Calculated properties

According to DFT-r2SCAN, Sn3IrBa (I4mm) has an ε_2^inter(0.5 eV) of 44, an ε_2^inter(0.75 eV) of 30, an ε_2^inter(1 eV) of 39, an ε_2^inter(1.25 eV) of 44, an ε_2^inter(1.5 eV) of 23 and an ε_2^inter(2 eV) of 16.

According to DFT-HSE06, ThTlLiSe3 (Cmcm) has a calculated E_gap of 2.61 eV.

According to DFT-HSE06, C7H5N3O (P2_1/c) has a calculated minimum vertical gap between the valence and conduction bands of 3.48 eV and a calculated fundamental gap including spin–orbit effects of 3.48 eV.

According to DFT-r2SCAN, YZr5 (P-62m) has a Drude plasma frequency of 2.99 eV, a root mean square (RMS) electron velocity on the Fermi surface of 3.53 ×10⁵ m/s, a resistivity–mean free path product (ρλ) of 21.7 ×10⁻¹⁶ Ω m², a lowest Drude plasma frequency of 2.49 eV, a maximum plasma frequency of 3.21 eV and a ρλ along the most favorable axis of 19.9 ×10⁻¹⁶ Ω m².

At the DFT-r2SCAN level, In3Zn2La3 (Cmcm) shows an ε_2^inter(0.5 eV) of 54, an ε_2^inter(0.75 eV) of 42, an ε_2^inter(1 eV) of 33, an ε_2^inter(1.25 eV) of 31, an ε_2^inter(1.5 eV) of 26 and an ε_2^inter(2 eV) of 22.

At the r2SCAN+rVV10 level, InY8S4 (I4/m) shows an absorptive part ε_2 of the interband dielectric function averaged from 800 to 2500 nm of 31.

According to DFT-r2SCAN, Cu2YGdO2Te2 (P4mm) has a formation enthalpy of -2.00 eV/atom.

At the r2SCAN+U shifted to the HSE06 gap level, UInKCl6 (P-31c) shows a refractive index for 589 nm light polarised normal to the c axis of 1.79 and a refractive index along the c axis at 589 nm of 1.72.

According to DFT-r2SCAN, Pt4Hf3Sc (Pm) has a DOS at E_F with SOC of 0.71 per eV per atom and a cohesive energy per atom with spin-orbit coupling (SOC) of 6.55 eV/atom.

At the DFT-r2SCAN level, Rh4Mg4Ca3 (Immm) shows a Rh 4d PDOS per atom integrated over occupied states of 9.0 and a mean energy of the filled rhodium 4d states measured from the Fermi level of -1.68 eV.

At the DFT-r2SCAN level, AlTaP2O12S (Cc) shows an Al 3p PDOS per atom integrated over occupied states of 0.8, a barycentre of the filled part of the Al 3p band referenced to the valence band edge E_v of -6.17 eV, a Ta 5d PDOS per atom integrated over occupied states of 2.4, a barycentre of the filled part of the Ta 5d band referenced to the valence band edge E_v of -5.14 eV, a P 3p PDOS per atom integrated over occupied states of 1.1 and a barycentre of the filled part of the P 3p band referenced to the valence band edge E_v of -5.32 eV.

At the DFT-r2SCAN level, Al4CoY (Pmma) shows a width of the hyperbolic region of 0.00 eV and an absorptive part ε_2 of the interband dielectric function averaged from 800 to 2500 nm of 31.

According to DFT-r2SCAN, Pd6WNb (Pmm2) has a Fermi-level DOS projected onto Nb 4d orbitals (per eV per Nb atom) of 0.82, a Fermi-level DOS projected onto W 5d orbitals (per eV per W atom) of 1.43 and a Fermi-level DOS projected onto Pd 4d orbitals (per eV per Pd atom) of 0.27.

At the r2SCAN+rVV10 level, PtRb2Se2 (Immm) shows a first-order pressure coefficient of the electronic gap of 9.5 meV/GPa, a calculated volumetric deformation potential of the energy gap of -0.31 eV, a calculated hydrostatic deformation potential of the lowest direct gap (dE/d ln V) of -1.35 eV and a bulk modulus (K) of 33.1 GPa.

At the DFT-r2SCAN level, CaInSn (P21/c) shows a worst-axis resistivity scaling figure of merit ρ_0 × λ of 174 ×10⁻¹⁶ Ω m².

At the r2SCAN+SOC level, RbAlBr4 (Pnma) shows a valence-band spin splitting of 0.00 meV, a spin-splitting coefficient α_VB of 0.00 eV Å, a spin-splitting energy ΔE (CB) of 0.00 meV and a conduction band spin splitting parameter α_c of 0.00 eV Å.